First-principles data

RhPtGa₄ in P4/mmm was studied in r2SCAN, where its shear modulus equals 23.0 GPa, its Young's modulus equals 65.4 GPa, its ν equals 0.42, its volumetric mass density equals 9.37 g cm⁻³, its hydrostatic bulk modulus equals 134 GPa and its universal anisotropic index equals 0.61. LaSe₂ in P4/nmm was studied in r²SCAN+rVV10, where its shear modulus equals 36.0 GPa, its Young's modulus equals 93.1 GPa, its ν equals 0.29, its volumetric mass density equals 6.43 g cm⁻³, its hydrostatic bulk modulus equals 75.6 GPa and its universal anisotropic index equals 0.16. Y3Al4Si6 in P-3m1 was studied in r2SCAN, where its shear modulus equals 44.4 GPa, its Young's modulus equals 113 GPa, its ν equals 0.28, its volumetric mass density equals 3.51 g cm⁻³, its hydrostatic bulk modulus equals 84.5 GPa and its universal anisotropic index equals 0.48. MnSiPO in Pmc21 was studied in r2SCAN, where its shear modulus equals 34.1 GPa, its Young's modulus equals 86.2 GPa, its ν equals 0.26, its volumetric mass density equals 3.29 g cm⁻³, its hydrostatic bulk modulus equals 60.2 GPa and its universal anisotropic index equals 1.2. Within r²SCAN+rVV10, Pd₂S₃ in Cmcm is found to have a shear modulus of 18.9 GPa, a Young's modulus of 48.6 GPa, a ν of 0.29, a volumetric mass density of 5.14 g cm⁻³, a hydrostatic bulk modulus of 28.4 GPa and a universal anisotropic index of 4.8. Within r2SCAN, HfZr₂Ir₃ in Immm is found to have a shear modulus of 79.0 GPa, a Young's modulus of 210 GPa, a ν of 0.33, a volumetric mass density of 14.3 g cm⁻³, a hydrostatic bulk modulus of 203 GPa and a universal anisotropic index of 0.50. Fe₂Ni₃Pt₂ in C2/m was studied in r2SCAN, where its shear modulus equals 69.9 GPa, its Young's modulus equals 189 GPa, its ν equals 0.35, its volumetric mass density equals 12.9 g cm⁻³, its hydrostatic bulk modulus equals 211 GPa and its universal anisotropic index equals 1.2. Within r2SCAN, Y3PtIn3Ge2 in P-62m is found to have a shear modulus of 37.0 GPa, a Young's modulus of 96.7 GPa, a ν of 0.31, a volumetric mass density of 7.90 g cm⁻³, a hydrostatic bulk modulus of 83.8 GPa and a universal anisotropic index of 1.3. Within r2SCAN, Sc₆Ni₂Cu in Immm is found to have a shear modulus of 26.5 GPa, a Young's modulus of 71.5 GPa, a ν of 0.35, a volumetric mass density of 4.35 g cm⁻³, a hydrostatic bulk modulus of 78.6 GPa and a universal anisotropic index of 0.18. Within r²SCAN+U, Ag2FeGaO4 in P-3m1 is found to have a shear modulus of 44.2 GPa, a Young's modulus of 121 GPa, a ν of 0.37, a volumetric mass density of 6.89 g cm⁻³, a hydrostatic bulk modulus of 149 GPa and a universal anisotropic index of 7.3. Within r2SCAN, ScVN₂ in R-3m is found to have a shear modulus of 180 GPa, a Young's modulus of 433 GPa, a ν of 0.20, a volumetric mass density of 5.14 g cm⁻³, a hydrostatic bulk modulus of 239 GPa and a universal anisotropic index of 0.02. Experimentally, NaI·2H2O (P-1) has a density of 2.47 g/cm³ (single crystal, X-ray density, X-ray diffraction). Within r²SCAN+rVV10, NaI·2H₂O in P-1 is found to have a shear modulus of 6.0 GPa, a Young's modulus of 16.2 GPa, a ν of 0.34, a volumetric mass density of 2.61 g cm⁻³, a hydrostatic bulk modulus of 17.1 GPa and a universal anisotropic index of 0.69. Sc₈Cu₂In in C2/m was studied in r2SCAN, where its shear modulus equals 31.0 GPa, its Young's modulus equals 80.7 GPa, its ν equals 0.30, its volumetric mass density equals 4.22 g cm⁻³, its hydrostatic bulk modulus equals 67.2 GPa and its universal anisotropic index equals 1.6. Sc₂PdSi in P2₁/m was studied in r2SCAN, where its shear modulus equals 52.8 GPa, its Young's modulus equals 135 GPa, its ν equals 0.28, its volumetric mass density equals 4.95 g cm⁻³, its hydrostatic bulk modulus equals 101 GPa and its universal anisotropic index equals 0.63. Within r2SCAN, NaCu₄S₄ in P-3m1 is found to have a shear modulus of 23.3 GPa, a Young's modulus of 62.6 GPa, a ν of 0.34, a volumetric mass density of 4.46 g cm⁻³, a hydrostatic bulk modulus of 63.4 GPa and a universal anisotropic index of 3.1. BiAl₂Te₄ in P4/nnc was studied in r²SCAN+rVV10, where its shear modulus equals 17.3 GPa, its Young's modulus equals 41.0 GPa, its ν equals 0.19, its volumetric mass density equals 5.50 g cm⁻³, its hydrostatic bulk modulus equals 21.0 GPa and its universal anisotropic index equals 0.29.